First-principles data

r²SCAN+rVV10 run on Mo(110), with half a layer of O in threefold hollows (2×1), surface Mo atom (bonded to O and 10 Mo, and to O of the adsorbate; 1.1 Å below the adsorbate-free surface's top heavy atom; one of 2 alike) beside intact adsorbed Si(OEt)4, coverage 0.89 per nm² (remark: at best metastable, as a reacted form is lower) finished: interatomic distance between bonded Mo and O atoms = 2.07 Å, lower end of the Mo–Mo bond-length range = 2.60 Å, length of the longest molybdenum–molybdenum bond = 3.19 Å, surface–adsorbate Mo–O bond length = 2.51 Å